Simulation summary

Within DFT (PBEsol), B2 CrFe (m/n superlattice, m = 1, n = 1) is found to have an E_Hill of 155.2 GPa and a ν_H of 0.398.

HfZrSnSiO8 (space group Pmm2) (m/n superlattice, m = 2, n = 2) was studied in r2SCAN meta-GGA (remark: doubtful), where its harmonic average of the effective mass of holes over crystal directions equals 1.529 mₑ.